Simulation summary

Calculations on ordered Sn0.5Ge0.5 (Pmna) with BLYP yield a DOS within ~0.2 eV of EF of 0.097 states/eV per atom.
With DFT (r2SCAN), we obtain for PdAg2Sn4 (R-3m) (on the lattice of PdCu2Sn4) a DOS within ~0.2 eV of EF of 0.349 states/eV per atom.
Calculations on SrMg2As2O8 (R-3) with MACE-MPA-0 (machine-learned potential) yield a modulus of rigidity (Hill average) of 41.36 GPa, a Hill-averaged Young's modulus of 101.0 GPa, an elastic constant C11 of 176.3 GPa, an elastic constant C12 of 66.76 GPa, an elastic constant C13 of 27.78 GPa and an elastic constant C33 of 54.26 GPa.
Calculations on YAgSeS (P3m1) (+0.5% isotropic strain within the (0001) plane) with r²SCANh yield a computed lowest direct bandgap of 2.780 eV.
With DFT (r2SCAN), we obtain for LuNbO4 (P2/c) a cell volume per atom of 11.8 Å3/atom.
Calculations on BaGa2 (Fd-3m) with DFT (PBEsol) yield a formation energy of -0.44 eV/atom.
With LDA (VWN), we obtain for YCuOS (P4/nmm) a computed Eg of 1.54 eV.
With hybrid DFT (HSE06), we obtain for GaVO4 (I41/a) (remark: doubtful: it relaxed to a cell whose proportions differ from the given one's by over 8%) an elastic constant C13 of 14.97 GPa, an elastic constant C33 of 10.59 GPa, an elastic constant C44 of 11.42 GPa, a Poisson's ratio (Voigt–Reuss–Hill average) of 0.225, a longitudinal acoustic velocity (polycrystalline average) of 4.321 km s⁻¹ and a polycrystalline shear wave velocity of 2.575 km s⁻¹.
Calculations on PbZn2CdSe2Te2 (Cm) with DFT (r2SCAN) yield a polycrystalline shear wave velocity of 1.357 km s⁻¹ and a Debye temperature from elastic wave velocities of 147.2 K.
Calculations on CsKNa2Te2 (P4mm) with PET-OMat-S (machine-learned potential) yield a B0 of 15 GPa.
With hybrid DFT (HSE06), we obtain for Rb2AuH5 (I4mm) (+2.4% isotropic strain within the (001) plane) a cell volume per atom of 20.8 Å3/atom.
Calculations on Ta2CrFe (P4/mmm) with DFT (PBEsol) yield a min. optical phonon freq. at Γ (imag. as negative) of 89.18 cm⁻¹.
With r²SCAN+rVV10, we obtain for TiCr5 (C2/m) (-0.8% isotropic strain within the (010) plane) a DOS within ~0.2 eV of EF of 0.617 states/eV per atom.
With DFT (r2SCAN), we obtain for Fe2O5 (C2/m) (keeping the Ru2O5 lattice) a DOS within ~0.2 eV of EF of 0.319 states/eV per atom, a spin polarization near the Fermi level of -7.50 % and a largest local spin magnetic moment μ_spin of 2.758 μB.
With hybrid DFT (HSE06), we obtain for LuAlTa2O8 (Imm2) a polycrystalline shear wave velocity of 3.480 km s⁻¹ and a Debye temperature from elastic wave velocities of 512.0 K.
Calculations on VAu5 (P2/m) with SevenNet-l3i5 (machine-learned potential) yield a modulus of rigidity (Hill average) of 17.47 GPa, a Hill-averaged Young's modulus of 50.12 GPa, a Poisson's ratio (Voigt–Reuss–Hill average) of 0.435, a longitudinal acoustic velocity (polycrystalline average) of 3.041 km s⁻¹, a polycrystalline shear wave velocity of 1.033 km s⁻¹ and a Debye temperature from elastic wave velocities of 134.7 K.
With OFR2, we obtain for TiRhAg2 (I4/mmm) (pressure: 1.5 GPa) a DOS within ~0.2 eV of EF of 0.429 states/eV per atom and a mean carrier speed at the Fermi energy of 3.947 10⁵ m/s.
Calculations on ordered Ti2In0.5Ga0.5 (C2/m) with DFT (LDA) yield a DOS within ~0.2 eV of EF of 0.874 states/eV per atom.
Calculations on Fe3Al2Pb (P-3m1) with DFT (PBEsol) yield a mass density of 9.115 g/cm³, a mean nearest-neighbour (NN) spacing of 2.467 Å, a unit-cell edge length a of 4.165 Å, a length of lattice vector c of 5.199 Å and a mean Pb-site bond distance (CN = 8) of 2.585 Å.
Calculations on PdAg8 (I4/mmm) with DFT (r2SCAN) yield a formation energy of -0.04 eV/atom.
With PET-MAD-S 1.6 (machine-learned potential), we obtain for V4Rh4Zn3In (I4mm) a highest Gamma-point phonon wavenumber of the calculated cell of 325.6 cm⁻¹.
With LDA+U, we obtain for ErHBr2 (P63/mmc) a largest local spin magnetic moment μ_spin of 2.955 μB.
With DFT (PBEsol), we obtain for MgZn2O3 (Cmc21) a min. optical phonon freq. at Γ (imag. as negative) of 77.82 cm⁻¹, a mean κ_lat (T = 300 K) of 24.99 W/(m·K) and a mean phonon thermal conductivity κph at 300 K, excluding phonon-isotope scattering of 26.70 W/(m·K).
Calculations on Au3Cu2Sn (R32) with hybrid DFT (HSE06) yield a formation energy of 0.04 eV/atom.